crystal	symmetry	system	measured	functional	remark	result
ordered WS1.5Se0.5	Cm, #8	-2% (100) biaxial strain	-	PBE+D3(BJ)	-	unit cell dimension a 12.54 Å; b 3.124 Å; c 5.405 Å; density ρ 8.601 g/cm3; average nearest-neighbor distance 2.416 Å; smallest first-neighbour distance of sulfur 2.392 Å
CoNi3Si4	Pmc2_1, #26	+2.4% (001) biaxial strain	-	DFT (PBE)	-	unit cell dimension a 3.315 Å; b 11.73 Å; c 5.101 Å; density ρ 5.815 g/cm3; average nearest-neighbor distance 2.293 Å; smallest first-neighbour distance of silicon 2.270 Å
Hf4SiZn	I422, #97	uniaxial [110] strain of -1%	-	DFT (PBE)	-	unit cell dimension a 6.592 Å; c 5.276 Å; density ρ 11.70 g/cm3; average nearest-neighbor distance 2.759 Å; smallest first-neighbour distance of zinc 2.638 Å; maximum first-shell bond length around zinc 2.828 Å
CaF6Pd	R-3, #148	-2% (0001) biaxial strain	unstrained CaF6Pd (LiSbF6 type, R-3): a = 5.19, c = 14.59 Å, density 3.81 g/cm³ (X-ray)	DFT (PBEsol)	-	unit cell dimension a 5.120 Å; c 14.77 Å; density ρ 3.872 g/cm3; average nearest-neighbor distance 1.956 Å; smallest first-neighbour distance of fluorine 1.912 Å; maximum first-shell bond length around fluorine 1.912 Å
ordered Cd0.25Zn0.75O	Amm2, #38	-	-	DFT (PBE)	-	unit cell dimension a 3.347 Å; b 6.748 Å; c 9.554 Å; density ρ 5.734 g/cm3; average nearest-neighbor distance 2.026 Å; smallest first-neighbour distance of zinc 1.974 Å
Ag5CuSn2	Pmm2, #25	-2% (100) biaxial strain	-	DFT (PBEsol)	-	unit cell dimension a 4.817 Å; b 5.705 Å; c 4.998 Å; density ρ 10.16 g/cm3; average nearest-neighbor distance 2.817 Å; smallest first-neighbour distance of tin 2.830 Å
Au3BiIn	P2/m, #10	-2% (001) biaxial strain	-	DFT (PBEsol)	-	unit cell dimension a 5.896 Å; b 4.667 Å; c 8.046 Å; density ρ 13.72 g/cm3; average nearest-neighbor distance 2.791 Å; smallest first-neighbour distance of gold 2.732 Å
TiTaSiGe	Pmmm	-2% biaxial strain in the (001) plane	-	DFT (PBE)	-	unit cell dimension a 3.539 Å; b 4.571 Å; c 7.730 Å; density ρ 8.751 g/cm3; average nearest-neighbor distance 2.606 Å; smallest first-neighbour distance of titanium 2.589 Å
BAlN2	P-4m2	-1% biaxial strain in the (001) plane	-	DFT (PBEsol)	-	unit cell dimension a 2.769 Å; c 4.162 Å; density ρ 3.425 g/cm3; average nearest-neighbor distance 1.685 Å; smallest first-neighbour distance of boron 1.632 Å; maximum first-shell bond length around boron 1.632 Å
MoS4Ta	P-6m2, #187	-	-	PBE+D3(BJ)	-	unit cell dimension a 3.228 Å; c 12.01 Å; density ρ 6.208 g/cm3; average nearest-neighbor distance 2.433 Å; smallest first-neighbour distance of molybdenum 2.416 Å; maximum first-shell bond length around molybdenum 2.416 Å
VSnS3Se	P21/m	-	-	PBE+D3(BJ)	-	unit cell dimension a 6.374 Å; b 3.472 Å; c 11.06 Å; density ρ 4.679 g/cm3; average nearest-neighbor distance 2.435 Å; ∠(a, c) of the conventional cell 91.67 deg
NbMo2	P-3m1	-	-	DFT (PBEsol)	-	unit cell dimension a 3.030 Å; c 6.187 Å; density ρ 9.614 g/cm3; average nearest-neighbor distance 2.673 Å
ordered Zr0.25Ti0.75O2	P-4m2, #115	uniaxial [001] strain of -1.5%	-	DFT (PBE)	-	unit cell dimension a 3.878 Å; c 9.830 Å; density ρ 4.075 g/cm3; average nearest-neighbor distance 1.978 Å; smallest first-neighbour distance of zirconium 2.027 Å; maximum first-shell bond length around zirconium 2.195 Å
TlIn3SbBi3	Amm2	-1.5% biaxial strain in the (001) plane	-	DFT (PBE)	-	unit cell dimension a 4.894 Å; b 9.856 Å; c 10.16 Å; density ρ 8.794 g/cm3; average nearest-neighbor distance 3.155 Å; smallest first-neighbour distance of antimony 3.178 Å
CoFe3NiPt	P4mm, #99	+0.5% (001) biaxial strain	-	DFT (PBEsol)	-	unit cell dimension a 2.654 Å; c 10.06 Å; density ρ 11.26 g/cm3; average nearest-neighbor distance 2.474 Å; smallest first-neighbour distance of nickel 2.464 Å; maximum first-shell bond length around nickel 2.654 Å
Al2As2InP	Imm2, #44	-	-	DFT (PBE)	-	unit cell dimension a 4.106 Å; b 12.26 Å; c 5.803 Å; density ρ 3.974 g/cm3; average nearest-neighbor distance 2.445 Å
TiTaNbCo9	P4mm	+0.8% biaxial strain in the (001) plane	-	DFT (PBEsol)	-	unit cell dimension a 3.596 Å; c 10.59 Å; density ρ 10.33 g/cm3; average nearest-neighbor distance 2.509 Å; smallest first-neighbour distance of niobium 2.524 Å; maximum first-shell bond length around niobium 2.543 Å
O9Sr3Ti2Zr	P-3m1, #164	+0.75% (11-20) biaxial strain	-	DFT (PBEsol)	-	unit cell dimension a 5.638 Å; c 6.949 Å; density ρ 5.187 g/cm3; average nearest-neighbor distance 2.121 Å; smallest first-neighbour distance of strontium 2.757 Å; maximum first-shell bond length around strontium 2.934 Å
ordered In1.5Al0.5O3	R3, #146	-3.6% (0001) biaxial strain	-	DFT (PBEsol)	-	unit cell dimension a 5.141 Å; c 14.56 Å; density ρ 6.990 g/cm3; average nearest-neighbor distance 1.964 Å; smallest first-neighbour distance of oxygen 1.885 Å; maximum first-shell bond length around oxygen 2.259 Å
FeIrNi2	Fm-3m, #225	-	-	DFT (PBE)	doubtful	unit cell dimension a 5.733 Å; density ρ 12.88 g/cm3; average nearest-neighbor distance 2.482 Å
CdCu2HfO4	C2/m, #12	+3% (001) biaxial strain	-	DFT (PBE)	-	unit cell dimension a 12.19 Å; b 3.407 Å; c 5.958 Å; density ρ 6.698 g/cm3; average nearest-neighbor distance 1.957 Å; smallest first-neighbour distance of hafnium 2.086 Å
Zn2VAsO7	Cm	-	-	DFT (PBEsol)	-	unit cell dimension a 6.462 Å; b 8.536 Å; c 4.911 Å; density ρ 4.646 g/cm3; average nearest-neighbor distance 1.766 Å
Sn3S5Se	P3m1	+3% uniaxial strain along [0001]	-	PBE+D3(BJ)	-	unit cell dimension a 3.684 Å; c 18.00 Å; density ρ 4.675 g/cm3; average nearest-neighbor distance 2.599 Å; smallest first-neighbour distance of selenium 2.684 Å; maximum first-shell bond length around selenium 2.684 Å
Al5Cu3	Pm, #6	-2.4% (001) biaxial strain	-	DFT (PBE)	-	unit cell dimension a 4.469 Å; b 2.726 Å; c 9.482 Å; density ρ 4.763 g/cm3; average nearest-neighbor distance 2.606 Å; smallest first-neighbour distance of aluminum 2.587 Å